Mg₂PdGa₃ in Pmm2, No. 25 | DFT-r2SCAN | K0 68 GPa
Sc4SbAs2Se in P2/m | DFT-r2SCAN | average interband dielectric loss factor ε″ over the 800–2500 nm band 6.2
ScAgGe in Pnma | DFT-r2SCAN | imaginary part of the interband dielectric function at 3 eV 16 | imaginary part of the interband dielectric function at 5 eV 7.7
GdSb₂O₄Cl in P4/mmm, No. 123 | DFT-r2SCAN | absolute local spin moment on Gd including SOC 6.85 Bohr magnetons
BaMg₃Pt in Pm3̄m, No. 221 | DFT-r2SCAN | imaginary part of the interband dielectric function at 0.5 eV 20 | imaginary part of the interband dielectric function at 0.75 eV 16 | imaginary part of the interband dielectric function at 1 eV 7.4 | imaginary part of the interband dielectric function at 1.25 eV 5.8 | imaginary part of the interband dielectric function at 1.5 eV 8.2 | imaginary part of the interband dielectric function at 2 eV 15
PdAl₂ in Fm3̄m, No. 225 | DFT-r2SCAN | Pd 4d orbital occupancy per atom 9.3 | normalized first moment of the occupied Pd 4d projected density of states about EF -4.30 eV | Al 3p orbital occupancy per atom 2.0 | normalized first moment of the occupied Al 3p projected density of states about EF -3.38 eV
Cr₄AlB₆ MAB phase | DFT-r2SCAN | logarithmic volume derivative of the magnetic moment 2.68 | bulk modulus (K) 227 GPa
CsYIn₂Br₆ in R3, No. 146 | r²SCAN+rVV10 | Vzz at the Cs nucleus 7.20 ×10²¹ V/m² | EFG asymmetry parameter η at the Cs site 0.00 | absolute value of the nuclear quadrupole coupling constant of cesium 0.597 MHz | position of the highest-frequency peak in the cesium NQR spectrum 0.128 MHz | Vzz at the Y nucleus -0.52 ×10²¹ V/m² | EFG asymmetry parameter η at the Y site 0.00
PdPt₂Au₈ in C2/m, No. 12 | DFT-r2SCAN | ΔEf -0.02 eV/atom
SrPdNpS₃ in P2₁/m, No. 11 | DFT-r2SCAN | volume per atom 23.6 Å3/atom
ordered Cs₀.₂₅Rb₀.₂₅Na₀.₅Br in P2/m, No. 10 | r²SCAN+rVV10 shifted to the HSE06 gap | refractive index n along [010] at λ = 589 nm 1.69 | refractive index along the a axis at 589 nm 1.69 | index of refraction at 589 nm for light polarized perpendicular to the ab-plane 1.70
Hf2MoSb in P4/mmm | DFT-r2SCAN | real permittivity ε′ at 633 nm 9.6 | ε2 at 633 nm 20
CaV₂O₅ in Pmmn, No. 59 | r²SCAN+U | Vzz at the Ca nucleus -2.93 ×10²¹ V/m² | EFG asymmetry parameter η at the Ca site 0.18 | absolute value of the nuclear quadrupole coupling constant of calcium 2.89 MHz | position of the highest-frequency peak in the calcium NQR spectrum 0.618 MHz | Vzz at the V nucleus 8.92 ×10²¹ V/m² | EFG asymmetry parameter η at the V site 0.37
Cs₂TlLaO₄ in I4̄, No. 82 | r²SCAN+rVV10 | CBM effective mass 0.65 m₀
SrCu₂SiP in I4mm, No. 107 | DFT-r2SCAN | Vzz at the Sr nucleus 0.29 ×10²¹ V/m² | EFG asymmetry parameter η at the Sr site 0.00 | absolute value of the nuclear quadrupole coupling constant of strontium 2.14 MHz | position of the highest-frequency peak in the strontium NQR spectrum 0.357 MHz | Vzz at the Cu nucleus -0.61 ×10²¹ V/m² | EFG asymmetry parameter η at the Cu site 0.40
Ca₃Ni₆Zn₂ in Im3̄m, No. 229 | DFT-r2SCAN | volume per atom 15.7 Å3/atom
K₄Cu₃CdF₁₂ in Im3̄m, No. 229 | DFT-r2SCAN | magnetization M 0.15 μB per atom
Ba2IrPdGe in P4/nmm | DFT-r2SCAN | ΔEf -0.59 eV/atom
Cs₂KAl₃F₁₂ in R3̄m, No. 166 | DFT-HSE06 | computed minimum direct band gap 9.42 eV | bandgap calculated with spin–orbit coupling (SOC) 9.40 eV
CsAg3SeS in P3m1 | r²SCAN+rVV10 | Vzz at the Cs nucleus 6.79 ×10²¹ V/m² | EFG asymmetry parameter η at the Cs site 0.00 | absolute value of the nuclear quadrupole coupling constant of cesium 0.563 MHz | position of the highest-frequency peak in the cesium NQR spectrum 0.121 MHz | Vzz at the Ag nucleus -19.1 ×10²¹ V/m² | EFG asymmetry parameter η at the Ag site 0.08
MnZrCl₆ in R3̄, No. 148 | DFT-HSE06 | computed minimum direct band gap 3.99 eV
Na₂RhF₆ in P4₂/mnm, No. 136 | DFT-r2SCAN | Vzz at the Na nucleus 0.49 ×10²¹ V/m² | EFG asymmetry parameter η at the Na site 0.94 | absolute value of the nuclear quadrupole coupling constant of sodium 1.22 MHz | position of the highest-frequency peak in the sodium NQR spectrum 0.696 MHz | Vzz at the Rh nucleus -22.7 ×10²¹ V/m² | EFG asymmetry parameter η at the Rh site 0.01
beta1-Mg₃In | DFT-r2SCAN (remark: metallic, and in good metals electrons carry most of the heat) | B/G ratio 2.27 | compressional wave velocity 4.50 km s⁻¹ | S-wave velocity VS 2.37 km s⁻¹ | average acoustic velocity 2.65 km s⁻¹ | ΘD 281 K | minimum lattice thermal conductivity 0.65 W/m-K
LaTiTaO₆ in Pna2₁, No. 33 | r²SCAN shifted to the HSE06 gap | long-wavelength index of refraction 2.18 | ε∞ 4.75 | real refractive index (589 nm) 2.24 | double refraction at long wavelengths 0.087 | birefringence (λ = 589 nm) 0.104 | Abbe number 26
YCo₂Al in Pmma, No. 51 | DFT-r2SCAN | volume-normalised absorption cross-section of a small spherical particle in water over 400–700 nm 14 μm²/μm³ | volume-normalised absorption cross-section of a small spherical particle in water over 700–1350 nm 5.4 μm²/μm³
BaAl3 in P63/mmc | DFT-r2SCAN | imaginary part of the interband dielectric function at 3 eV 15 | imaginary part of the interband dielectric function at 5 eV 5.3
CaSn₄Se₅ in Immm, No. 71 | r²SCAN+rVV10 shifted to the HSE06 gap | long-wavelength index of refraction 4.75 | ε∞ 22.6 | real refractive index (589 nm) 4.84 | double refraction at long wavelengths 0.837 | birefringence (λ = 589 nm) 0.582 | direct absorption onset at α = 1 μm⁻¹ 0.55 eV
Y₅CuS₄ in C2/m, No. 12 | DFT-r2SCAN | reflectivity for light of wavelength 450 nm 29 % | reflectivity for light of wavelength 550 nm 49 % | reflectivity for light of wavelength 633 nm 55 % | reflectivity for light of wavelength 650 nm 57 %
Cs₄Rb₃AgCl₈ in C2/m, No. 12 | r²SCAN+rVV10 shifted to the HSE06 gap | long-wavelength index of refraction 1.61 | ε∞ 2.58 | real refractive index (589 nm) 1.62 | double refraction at long wavelengths 0.007 | birefringence (λ = 589 nm) 0.008 | Abbe number 46
LiPdF₆ in R3̄, No. 148 | DFT-r2SCAN | product of resistivity and electron mean free path along the least favourable axis 38.4 ×10⁻¹⁶ Ω m² | transport spin polarization -100 %
K3Tl(SeO3)2 in P-3 | r²SCAN shifted to the HSE06 gap+SOC | long-wavelength index of refraction 1.80 | ε∞ 3.26 | real refractive index (589 nm) 1.85 | double refraction at long wavelengths 0.111 | birefringence (λ = 589 nm) 0.126 | Abbe number 22
HfZrIrPd in F4̄3m, No. 216 | DFT-r2SCAN | volume-normalised absorption cross-section of a small spherical particle in water over 400–700 nm 24 μm²/μm³ | volume-normalised absorption cross-section of a small spherical particle in water over 700–1350 nm 4.6 μm²/μm³